monoclinic bismuth diselenide [C2/m, no. 12]
functional: vdW-DF3-opt2
density: 7.39 g/cm³
energy above competing phases: 24 meV/atom

MgNb7V7AsO32 [P1]
functional: r²SCAN+U
density: 5.28 g/cm³
energy above competing phases: 50 meV/atom

hexagonal NaCaPt6Cu2B2 [P6/mmm, no. 191]
functional: DFT-r2SCAN
density: 12.34 g/cm³
energy above competing phases: 9 meV/atom
cohesive energy: 5.32 eV/atom
states at Fermi level: 0.28 per eV per atom

orthorhombic ordered Mg0.75Cd0.25S [Cmmm, no. 65]
functional: r²SCAN+rVV10
density: 3.58 g/cm³
energy above competing phases: 28 meV/atom
cohesive energy: 3.83 eV/atom

trigonal Li4CaO [P3m1, no. 156]
functional: DFT-r2SCAN
density: 1.16 g/cm³
energy above competing phases: 74 meV/atom
cohesive energy: 2.87 eV/atom
states at Fermi level: 0.33 per eV per atom

PdZr2AsTe2 [R-3m]
functional: DFT-r2SCAN
density: 7.60 g/cm³
energy above competing phases: 116 meV/atom
cohesive energy: 4.76 eV/atom
states at Fermi level: 0.61 per eV per atom

orthorhombic WCl2F2 [Immm, no. 71]
functional: r²SCAN+rVV10
density: 5.46 g/cm³
cohesive energy: 4.40 eV/atom

hexagonal ThPtGe [P63/mmc, no. 194]
functional: DFT-r2SCAN
density: 12.65 g/cm³
energy above competing phases: 12 meV/atom
cohesive energy: 6.36 eV/atom
states at Fermi level: 0.42 per eV per atom

Tl8Al4Si2Te3Se11 [P1]
functional: r²SCAN+rVV10
density: 6.11 g/cm³
energy above competing phases: 40 meV/atom
cohesive energy: 3.52 eV/atom

tetragonal CsPd4Ge2Si [P4/mmm, no. 123]
functional: DFT-r2SCAN
density: 7.11 g/cm³
energy above competing phases: 126 meV/atom
cohesive energy: 4.11 eV/atom
states at Fermi level: 0.49 per eV per atom

orthorhombic LiAl4Sb4Br [Pmn21, no. 31]
functional: r²SCAN+rVV10
density: 3.97 g/cm³
energy above competing phases: 67 meV/atom
cohesive energy: 3.40 eV/atom

hexagonal Cs4Ta7Se14 [P-6, no. 174]
functional: DFT-r2SCAN
density: 7.04 g/cm³
energy above competing phases: 16 meV/atom
cohesive energy: 4.89 eV/atom
states at Fermi level: 0.38 per eV per atom

Ca6Ti5O14H3(OH) [Pm], no spin
functional: r²SCAN+U
density: 3.55 g/cm³

orthorhombic Ti2O3F2 [Cmmm, no. 65]
functional: DFT-r2SCAN
density: 3.39 g/cm³
energy above competing phases: 18 meV/atom
cohesive energy: 6.25 eV/atom

monoclinic Hg2CdTeS2 [Cc, no. 9]
functional: r²SCAN+rVV10
density: 6.92 g/cm³
energy above competing phases: 55 meV/atom
cohesive energy: 2.24 eV/atom

GdBi11Ge12Te36 [P321]
functional: r²SCAN+rVV10
density: 6.43 g/cm³
energy above competing phases: 3 meV/atom
cohesive energy: 3.10 eV/atom

CoPt [C2/m]
functional: DFT-r2SCAN
density: 15.78 g/cm³
energy above competing phases: 55 meV/atom
cohesive energy: 5.29 eV/atom
states at Fermi level: 0.64 per eV per atom
measured: CoPt (P4/mmm): density = 15.7 g/cm³ (permanent-magnet alloy, 76.7 wt% Pt)

tetragonal Cs2AgScI6 [I4/m, no. 87]
functional: DFT-r2SCAN
density: 4.72 g/cm³
energy above competing phases: 28 meV/atom
cohesive energy: 2.95 eV/atom

monoclinic yttrium sesquitelluride [C2/m, no. 12]
functional: r²SCAN+D4
density: 5.33 g/cm³
energy above competing phases: 51 meV/atom

triclinic Li2Cu2Mg2PH4Cl9 [P1, no. 1]
functional: DFT-r2SCAN
density: 2.41 g/cm³
energy above competing phases: 34 meV/atom
cohesive energy: 3.18 eV/atom

CuAu2Hg2 [I4/mmm]
functional: DFT-r2SCAN
density: 14.90 g/cm³
cohesive energy: 2.28 eV/atom
states at Fermi level: 0.282 per eV per atom

cubic Au4HgSb12 [Im-3, no. 204]
functional: DFT-r2SCAN
density: 8.63 g/cm³
energy above competing phases: 35 meV/atom
cohesive energy: 2.62 eV/atom
states at Fermi level: 0.30 per eV per atom

cubic K3NaO [Pm-3m, no. 221]
functional: DFT-r2SCAN
density: 1.52 g/cm³
energy above competing phases: 182 meV/atom
cohesive energy: 1.87 eV/atom

La32Sb31 [Pm-3m], no spin
functional: DFT-r2SCAN
density: 6.06 g/cm³
cohesive energy: 4.75 eV/atom
states at Fermi level: 0.284 per eV per atom